First-principles data

DFT-PBEsol predicts that Sr2Sn (Fm-3m) has an elastic tensor component C44 of 13.70 GPa, a VRH Poisson's ratio of 0.249, a longitudinal wave velocity of the polycrystalline aggregate of 3.515 km s⁻¹, a transverse sound velocity vt of the polycrystalline aggregate of 2.033 km s⁻¹ and a Debye temperature from elastic constants of 194.4 K.
DFT-PBEsol predicts that the francium zinc arsenide Fr4ZnAs2 (R-3m, no. 166) has an elastic tensor component C44 of 4.39 GPa, a frequency of the highest optical mode at Γ in the computed cell of 317.3 cm⁻¹, a VRH Poisson's ratio of 0.299, a longitudinal wave velocity of the polycrystalline aggregate of 1.930 km s⁻¹, a transverse sound velocity vt of the polycrystalline aggregate of 1.034 km s⁻¹ and a Debye temperature from elastic constants of 96.34 K.
rVV10 predicts that In2TeSe (P-6m2, no. 187) has an elastic tensor component C44 of 9.86 GPa and a VRH Poisson's ratio of 0.285.
MACE-MPA-0 (machine-learned potential) gives Au2In intermetallic (I4/mmm, no. 139) an elastic tensor component C44 of 16.27 GPa, a VRH Poisson's ratio of 0.417, a longitudinal wave velocity of the polycrystalline aggregate of 2.832 km s⁻¹, a transverse sound velocity vt of the polycrystalline aggregate of 1.066 km s⁻¹ and a Debye temperature from elastic constants of 132.7 K.
DFT-PBEsol predicts that CdSe (Fm-3m) (at 1 GPa) has an elastic tensor component C44 of 25.33 GPa, a VRH Poisson's ratio of 0.320, a longitudinal wave velocity of the polycrystalline aggregate of 4.051 km s⁻¹, a transverse sound velocity vt of the polycrystalline aggregate of 2.086 km s⁻¹ and a Debye temperature from elastic constants of 247.9 K. Experimentally, CdSe (P63mc) at ambient pressure has a Poisson's ratio of 0.37, a longitudinal speed of sound of 3.86 km/s (300 K), a transverse speed of sound of 1.54 km/s (single crystal, 300 K, piezoelectrically active shear mode) and a Debye temperature of 181 K.
DFT-PBEsol gives Ca2Au2AsP (P3m1, no. 156) an elastic tensor component C44 of 28.57 GPa, a VRH Poisson's ratio of 0.280, a longitudinal wave velocity of the polycrystalline aggregate of 3.944 km s⁻¹, a transverse sound velocity vt of the polycrystalline aggregate of 2.181 km s⁻¹ and a Debye temperature from elastic constants of 262.1 K.
DFT-HSE06 gives HfNiCuIn (F-43m) an elastic tensor component C44 of 87.24 GPa, a VRH Poisson's ratio of 0.310, a longitudinal wave velocity of the polycrystalline aggregate of 4.513 km s⁻¹, a transverse sound velocity vt of the polycrystalline aggregate of 2.370 km s⁻¹ and a Debye temperature from elastic constants of 315.3 K.
GFN1-xTB (tight binding) predicts that Al4GaPAs4 (R3m, no. 160) has an elastic tensor component C44 of 25.73 GPa, a VRH Poisson's ratio of 0.302, a Vickers hardness (empirical model) of 4.532 GPa, a longitudinal wave velocity of the polycrystalline aggregate of 5.245 km s⁻¹, a transverse sound velocity vt of the polycrystalline aggregate of 2.793 km s⁻¹ and a Debye temperature from elastic constants of 331.9 K.
PET-OMAD-S (machine-learned potential) predicts that the calcium nickel phosphide CaNi2P2 (I4/mmm, no. 139) has an elastic tensor component C44 of 89.12 GPa, a VRH Poisson's ratio of 0.248, a longitudinal wave velocity of the polycrystalline aggregate of 6.516 km s⁻¹, a transverse sound velocity vt of the polycrystalline aggregate of 3.772 km s⁻¹ and a Debye temperature from elastic constants of 519.2 K.
Stillinger-Weber (force field) predicts that Hg7Se5Te2 (R3m, no. 160) has an elastic tensor component C44 of 15.51 GPa, a VRH Poisson's ratio of 0.344, a longitudinal wave velocity of the polycrystalline aggregate of 2.919 km s⁻¹, a transverse sound velocity vt of the polycrystalline aggregate of 1.424 km s⁻¹ and a Debye temperature from elastic constants of 153.9 K.
PET-MAD-S 1.6 (machine-learned potential) predicts that Cd4Zn4S5Se3 (P3m1, no. 156) has an elastic tensor component C44 of 17.16 GPa, a VRH Poisson's ratio of 0.343, a longitudinal wave velocity of the polycrystalline aggregate of 4.247 km s⁻¹, a transverse sound velocity vt of the polycrystalline aggregate of 2.075 km s⁻¹ and a Debye temperature from elastic constants of 242.0 K.
MACE-MPA-0 (machine-learned potential) predicts that the cadmium mercury zinc selenide Cd4HgZnSe6 (P3m1, no. 156) has an elastic tensor component C44 of 11.84 GPa, a VRH Poisson's ratio of 0.348, a longitudinal wave velocity of the polycrystalline aggregate of 3.259 km s⁻¹, a transverse sound velocity vt of the polycrystalline aggregate of 1.573 km s⁻¹ and a Debye temperature from elastic constants of 170.8 K.
PET-OMat-S (machine-learned potential) gives Ru3InSiGe (I4/mmm, no. 139) an elastic tensor component C44 of 40.49 GPa, a VRH Poisson's ratio of 0.346, a longitudinal wave velocity of the polycrystalline aggregate of 5.291 km s⁻¹, a transverse sound velocity vt of the polycrystalline aggregate of 2.564 km s⁻¹ and a Debye temperature from elastic constants of 351.9 K.
PET-OMat-S (machine-learned potential) predicts that the barium gold magnesium silicide BaAuMg2Si (I4mm, no. 107) has an elastic tensor component C44 of 27.72 GPa, a VRH Poisson's ratio of 0.280, a longitudinal wave velocity of the polycrystalline aggregate of 3.784 km s⁻¹, a transverse sound velocity vt of the polycrystalline aggregate of 2.090 km s⁻¹ and a Debye temperature from elastic constants of 237.4 K.
PET-OMAD-S (machine-learned potential) gives SrCaNH (R3m, no. 160) an elastic tensor component C44 of 64.95 GPa, a VRH Poisson's ratio of 0.080, a longitudinal wave velocity of the polycrystalline aggregate of 5.949 km s⁻¹, a transverse sound velocity vt of the polycrystalline aggregate of 4.019 km s⁻¹ and a Debye temperature from elastic constants of 505.2 K.
MACE-MPA-0 (machine-learned potential) gives La6BiO12 (R-3) an elastic tensor component C44 of 42.19 GPa, a VRH Poisson's ratio of 0.332, a longitudinal wave velocity of the polycrystalline aggregate of 5.116 km s⁻¹, a transverse sound velocity vt of the polycrystalline aggregate of 2.564 km s⁻¹ and a Debye temperature from elastic constants of 335.2 K.